Task: estimate the r²SCAN result for 193Ir Mössbauer spectroscopy of RbAgIrF6 (C2, #5).
Answer: isomer shift against Ir metal (Ir) -1.71 mm/s

Task: estimate the r²SCAN result for 193Ir Mössbauer spectroscopy of CaHfTiIr2 (I-4m2, #119).
Answer: isomer shift against Ir metal (Ir) 2.81 mm/s

Task: estimate the r²SCAN result for 193Ir Mössbauer spectroscopy of TiIrPtAl (I-4m2, #119).
Answer: isomer shift against Ir metal (Ir) 0.27 mm/s

Task: estimate the r²SCAN result for 193Ir Mössbauer spectroscopy of ScTiCoIr (F-43m, #216).
Answer: isomer shift against Ir metal (Ir) 2.21 mm/s and quadrupole splitting (Ir) 0.00 mm/s

Q: What does r²SCAN give for 193Ir Mössbauer spectroscopy of La4MgIr (F-43m, #216)?
A: The isomer shift against Ir metal (Ir) is 2.76 mm/s.

Task: estimate the r²SCAN result for 193Ir Mössbauer spectroscopy of CaNbVIr2 (I-4m2, #119).
Answer: isomer shift against Ir metal (Ir) 2.93 mm/s

Task: estimate the r²SCAN result for 193Ir Mössbauer spectroscopy of NiIr2Zn (C2/m, #12).
Answer: isomer shift against Ir metal (Ir) 0.21 mm/s

Task: estimate the r2SCAN+rVV10 result for 193Ir Mössbauer spectroscopy of Ba2Ir2GeSi (P4mm, #99).
Answer: isomer shift against Ir metal (Ir) -0.21 mm/s

Q: What does r²SCAN give for 193Ir Mössbauer spectroscopy of Zr3NiIrPdAl3 (P-6, #174)?
A: The isomer shift against Ir metal (Ir) is 2.05 mm/s.

Q: What does r²SCAN give for the 193Ir Mössbauer spectrum of LaGaIrO6 (P-31c)?
A: The isomer shift against Ir metal (Ir) is 0.90 mm/s.

Task: estimate the r²SCAN result for 193Ir Mössbauer spectroscopy of RhIr2Al3 (P4/mmm, #123).
Answer: isomer shift against Ir metal (Ir) -0.51 mm/s

Q: What does r²SCAN give for the 193Ir Mössbauer spectrum of RbSrIrH6 (F-43m)?
A: The isomer shift against Ir metal (Ir) is 0.32 mm/s and the quadrupole splitting (Ir) is 0.00 mm/s.

Task: estimate the r²SCAN result for the 193Ir Mössbauer spectrum of La3Mg3IrPd2 (P-62m).
Answer: isomer shift against Ir metal (Ir) 1.61 mm/s

Q: What does r2SCAN+rVV10 give for 193Ir Mössbauer spectroscopy of MnIrO6 (C2, #5)?
A: The isomer shift against Ir metal (Ir) is 1.88 mm/s.

Task: estimate the r²SCAN result for 193Ir Mössbauer spectroscopy of CaRhIr2Ga4 (R-3m, #166).
Answer: isomer shift against Ir metal (Ir) -0.21 mm/s

Q: What does r²SCAN give for 193Ir Mössbauer spectroscopy of AcIrSbO (P4/nmm, #129)?
A: The isomer shift against Ir metal (Ir) is -1.06 mm/s.

Q: What does r²SCAN give for 193Ir Mössbauer spectroscopy of LaIrSe3 (Pnma, #62)?
A: The isomer shift against Ir metal (Ir) is -0.98 mm/s.

Q: What does r²SCAN give for the 193Ir Mössbauer spectrum of Mn2RhIr (I4/mmm)?
A: The isomer shift against Ir metal (Ir) is 0.92 mm/s.

Task: estimate the r²SCAN result for the 193Ir Mössbauer spectrum of Sr3IrZn2 (Pnma).
Answer: isomer shift against Ir metal (Ir) 1.47 mm/s

Q: What does r²SCAN give for the 193Ir Mössbauer spectrum of Co2Ni5Ir (Immm)?
A: The isomer shift against Ir metal (Ir) is 0.67 mm/s.

Q: What does r²SCAN give for 193Ir Mössbauer spectroscopy of Ni4IrPt3 (C2/m, #12)?
A: The isomer shift against Ir metal (Ir) is 0.17 mm/s.

Task: estimate the r²SCAN result for 193Ir Mössbauer spectroscopy of IrAsSe (Pbca, #61).
Answer: isomer shift against Ir metal (Ir) -0.39 mm/s

Q: What does r²SCAN give for 193Ir Mössbauer spectroscopy of CaIrGaAl (C2/m, #12)?
A: The isomer shift against Ir metal (Ir) is 1.09 mm/s.

Q: What does r²SCAN give for 193Ir Mössbauer spectroscopy of Rh4IrCu (C2/m, #12)?
A: The isomer shift against Ir metal (Ir) is 0.61 mm/s.